With DFT-PBEsol, we obtain for Fe₂Ni₅ (space group R3̄m, No. 166) ((112̄0) in-plane biaxial strain of -0.75%) a magnetic moment per atom of 1.12 μ_B/atom.

Calculations on GeHf₂O₆ (space group C2, No. 5) with MACE-MPA-0+D3(BJ) (machine-learned potential) yield a bulk modulus B of 15 GPa.

Calculations on Pb₂ZrTiO₆ (space group I4mm, No. 107) ((001) in-plane biaxial strain of +2%) with DFT-PBEsol yield an out-of-plane strain ε⊥ for the (001) orientation of -2.190 %.

With rev-vdW-DF2, we obtain for Mo₂SSe₂Te (space group P3m1, No. 156) ((0001) in-plane biaxial strain of +0.5%) a calculated smallest direct gap of 0.697 eV.